Calculated properties

Sb2SeTe2 (space group P1), neutral selenium monovacancy (6-fold site), pure-element reservoirs, 30-atom supercell | PBE+D3(BJ) | energy of formation: 1.93 eV
GeCSi10 (space group P1), neutral silicon monovacancy (site 3 of 10), pure-element reservoirs, 36-atom supercell | PET-OMAD-S (machine-learned potential) | energy of formation: 2.39 eV
alpha-PbO2-type GeO2, neutral oxygen monovacancy, 24-atom supercell, O-rich conditions | PBEsol | energy of formation: 4.40 eV
Ru4PdNi3Si4 (space group Pm), neutral Pd-on-Si antisite (next to 2 Ni, 2 Pd and 5 Ru), 24-atom cell, from the pure elements | PBEsol | energy of formation: 2.87 eV
LiHgP (space group R3m), neutral lithium monovacancy, 24-atom supercell at +3% equibiaxial strain parallel to (111), pure elements as reservoirs | PET-OMat-S+D3(BJ) (machine-learned potential) | energy of formation: 1.77 eV
AgCuAs2S2 (space group Pmn2_1), neutral copper on the silver site, pure-element reservoirs, 24-atom supercell | PBEsol (remark: doubtful: it includes the strain energy of another functional's geometry) | energy of formation: -0.10 eV
ordered Ge0.75Si0.25O2 (space group C2/m), neutral silicon on the germanium site (site 2 of 2), pure-element reservoirs, 36-atom supercell | PBE (remark: doubtful: it includes the strain energy of another functional's geometry) | energy of formation: -2.97 eV
ordered Ga0.25Al0.75N (space group P3m1), neutral aluminum monovacancy (site 2 of 3), pure-element reservoirs, 32-atom supercell | PET-OMat-S (machine-learned potential) | energy of formation: 8.95 eV
alpha-Ge, neutral interstitial copper, pure-element reservoirs, 32-atom supercell | MACE-MPA-0 (machine-learned potential) | energy of formation: 1.60 eV
MnBi2Se4 (space group P-1), neutral selenium monovacancy (site 3 of 4), pure-element reservoirs, 28-atom supercell | PBE (remark: not the ground state; doubtful: it includes the strain energy of another functional's geometry) | energy of formation: 1.66 eV
γ-InSe (space group R3m), neutral indium on the selenium site (site 2 of 2), 28-atom supercell, In-rich conditions | r2SCAN+D3(BJ) (remark: doubtful) | energy of formation: 1.88 eV
Ti3MoAl8 (space group Imm2), neutral aluminum monovacancy (site 7 of 8), pure-element reservoirs, 24-atom supercell | PBE (remark: doubtful: it includes the strain energy of another functional's geometry) | energy of formation: 1.55 eV